We ran r²SCAN+rVV10 on LaSb3O9 (Cmcm, orthorhombic) and found that its ΔE_rxn for sulfiding with H2S is -1.38 eV per H₂S.
We ran r2SCAN on Fe2Co2Al (R-3m, rhombohedral) and found that its magnetization M is 1.70 Bohr magnetons per atom.